2H-MoTe2 (space group P63/mmc), interstitial N
functional: r2SCAN+rVV10 with HSE06 band edges
remark: a lower state may be missing
most positive stable charge: 1 e
lowest charge state that is stable: -1 e

SiMe3Cl adsorbed on hydroxylated tetragonal SrTiO3(001), SrO-ended, with 3.3 OH that bridge two Sr and 3.3 lattice OH per nm², coverage 0.83 per nm², reacted: split into SiC3H9 (on O) and Cl (on Sr), 1 Si-Cl bond opened
functional: rev-vdW-DF2//r2SCAN+rVV10
remark: not checked against measurements; the real surface's reconstruction is left out; the surface is metastable, as it has a lower form; other products may be lower
E_ads for reactive adsorption from the gas phase (negative if exothermic): -2.12 eV

the reaction SiHCl3* → SiCl3* + H* on Ru/Si-terminated CsCl-type RuSi(110) precovered with 14.4 Si per nm², 0.97 nm² cell
functional: rev-vdW-DF2
remark: this method missed its lab check on clean surfaces' barriers; the surface itself rearranges
reverse barrier referenced to the products adsorbed separately: 1.30 eV

unpassivated In₀.₅Ga₀.₅As(110) surface, etch step *InF2 + HF(g) → *InF2-F + H (on 1 As), where F is shared with Ga (HF splitting its H-F bond; once the site has reacted with 2 HF), 1.46 nm² supercell
functional: ωB97M-V//r2SCAN+rVV10
remark: not checked against measurements; the alloy is an ordered stand-in
reaction energy referenced to the separated reactants: -0.72 eV

hydroxylated α-cristobalite SiO₂(101) (single silanols, 4.9 OH/nm²), band of the symmetric N-C stretch of CH3 bonded to N (3 modes per cell) at the reacting site after the step O-H* + HfCp(NMe2)3 → O-Hf(NMe2)3* + CpH, 1.6 nm² surface cell
functional: PBEsol
remark: not checked against measurements; the product may have lower forms; rough, from few k-points
infrared intensity per cell, sum of the two in-plane polarizations: 430 km/mol

aqueous conversion of [MoO(C6H4O2)(OH)(H2O)] (distorted trigonal bipyramidal, doublet, ligand bound by 2 phenolic O) to [MoO(C6H4O2)(OH)(H2O)2] (octahedral, doublet, ligand bound by 2 phenolic O), balanced by liquid water; ligand, in any protonation state: catecholate
functional: PBE0-D3(BJ)/SMD//B3LYP-D4 with no outer waters
remark: not checked against measurements
ΔG⦵ at 25 °C: 10.3 kJ mol⁻¹

surface step PtF₆* + Al* → PtF₅* + AlF* on the (111) face of platinum
functional: harmonic transition-state theory on r2SCAN+rVV10//rev-vdW-DF2
remark: the same calculation in rev-vdW-DF2 missed its lab check on barriers; no saddle was found on the path
log₁₀(k_−1/s⁻¹), reverse step, per site with θ = 1 for each reacting adsorbate, T = 300 °C: -16.0

rutile TiO2 (space group P42/mnm), Co on Ti's site, charge +2, spin 3/2, about Cs symmetry, nucleus: O with 3 Ti at 1.87 to 2.14 Å, 2.72 Å from the atom with the most spin
functional: HSE06
remark: a lower, rearranged state exists
¹⁷O A-tensor eigenvalue of smallest magnitude: -0.40 MHz
principal component of A(¹⁷O) with the second-largest magnitude: -4.41 MHz
¹⁷O principal hyperfine coupling constant (largest in magnitude): -6.12 MHz
A_iso^core(¹⁷O): 2.51 MHz

Ir(111) with a (2×2) O adlayer at quarter-monolayer coverage in fcc hollows, band of the symmetric Ru-C stretch of CH bonded to two C and Ru (one mode per cell) at the reacting site after the step RuCp2 → Ru(C5H5)* + C5H5*, 1.0 nm² surface cell
functional: rev-vdW-DF2
remark: the product may have lower forms
average length of the stretching bonds: 2.204 Å

otherwise clean GaP(110), reaction C2H5* + H* → C2H6(g) (recombinative desorption) at two bonded surface atoms (Ga-C2H5 and P-H), 1.25 nm² cell
functional: transition-state theory on RPBE//r2SCAN+rVV10
remark: r2SCAN+rVV10 missed its lab check on barriers; a higher saddle may lie on the way
base-10 logarithm of the rate constant in s⁻¹ for crossing the activation barrier at 400 °C: 0.1
base-10 logarithm of the rate constant in s⁻¹ for crossing the activation barrier at 550 °C: 2.4
base-10 logarithm of the rate constant in s⁻¹ for crossing the activation barrier at 700 °C: 4.0

grain boundary diffusion of H along the Σ5 (210)[001] symmetric tilt grain boundary in fcc Cu
functional: RPBE
remark: the same calculation in r2SCAN missed its lab check
energy change on segregation from the lowest-energy site in bulk Cu (negative if energetically favourable): -0.22 eV

amorphous mixed oxide of indium, gallium and zinc in the atomic proportions 1:3:2, O atom (of a hydroxyl; neighbours Zn at 1.91 Å (which has 4 O), Zn at 2.01 Å (4 O), Zn at 2.09 Å (5 O); H at 0.993 Å; 0.99 Å from the defect) at interstitial H (charge +1; as a hydroxyl; nearest metals Ga at 2.3 Å, Zn at 2.4 Å, Zn at 2.4 Å, Ga at 2.7 Å and Zn at 2.7 Å)
functional: r2SCAN with a full core hole
remark: such values missed their lab check; a learned potential made the glass
O K-edge onset energy relative to that of the same atom in the defect-free cell: 1.55 eV
defect-induced shift of the same atom's O K-edge absorption centroid: 0.96 eV

shorted capacitor with Ta-ended TaN(111) electrodes on both sides of monoclinic (P21/c) HfO₂ (001), 8 cation planes thick, clamped to the polar phase's lattice, twofold axis a along the polar phase's long axis, rock-salt TaN strained to fit the film, abrupt single-domain model, at the narrower of its two interfaces
functional: r2SCAN+rVV10
remark: not checked against measurements; the film reconstructed here
interfacial O–Ta contact density (O in the film, Ta in the electrode): 19.1 per nm²
minimum distance between O in the film and Ta in the electrode: 2.07 Å
average O–Ta contact length (O in the film, Ta in the electrode): 2.22 Å
interfacial Hf–Ta contact density (Hf in the film, Ta in the electrode): 29.3 per nm²
minimum distance between Hf in the film and Ta in the electrode: 2.80 Å
average Hf–Ta contact length (Hf in the film, Ta in the electrode): 3.33 Å

a free-standing (001) film of 6 cation layers cut from monoclinic (P21/c) HfO2, 2×1 cell, bare, doped with 2 Al for Hf and 1 O vacancy per 53 Å² cell, dopants in the second cation layer
functional: r2SCAN on r2SCAN+rVV10 geometries
remark: not checked against measurements
Al incorporation energy with corundum as the source and monoclinic HfO₂ as the sink: 0.760 eV per Al
doping-induced shift of the dopant-side vacuum level relative to the far-side vacuum level: 0.59 eV

reaction Ni(CH2CHCH2)(Cp)* → Ni(cyclo[CCHCHCHCH])(CH2CHCH2)* + H* on Al/Ni-terminated NiAl(110) precovered with 12.8 Al per nm², supercell area of 0.94 nm²
functional: rev-vdW-DF2
remark: this method puts whole depositions too far uphill; the surface itself rearranges; an adsorbate's ring lies on the surface, and has nearly left its metal; an adsorbed state may be short-lived
energy of reaction with all species adsorbed separately: 0.01 eV

AlInSSe₂ monolayer of the α-In₂Se₃ structure type, stacked Se-Al-S-In-Se upward from the bottom, reversed form, fourfold metal above, in the cell of the polar form with fourfold metal below
functional: LDA
remark: not checked against measurements
VBM energy with the top-side vacuum level set to zero: -5.334 eV
E_CBM w.r.t. the vacuum above the top surface: -3.904 eV